First-principles data

MoCo5 in Cmmm was studied in PBEsol, where its magnetic moment per atom equals 0.68 μB per atom. Within r²SCAN, MoCu2B4 in Immm is found to have a DOS within ~0.2 eV of E_F of 0.540 states/eV per atom. YSc2S3 in P-3m1 (-3% uniaxial strain along [11-20]) was studied in LAK, where its DOS within ~0.2 eV of E_F equals 0.458 states/eV per atom. Rb2AgRhCl6 in Fm-3m was studied in HSE06, where its electron effective mass equals 0.43 m0.